- HfZr6In [P4/mmm, #123], neutral native Hf interstitial, 32-site supercell: HISS density of states within about 0.4 eV of the Fermi energy 0.816 states/eV per atom
- Rh3Ni2CuAl6 [C2/m, #12]: OFR2 density of states within about 0.4 eV of the Fermi energy 0.453 states/eV per atom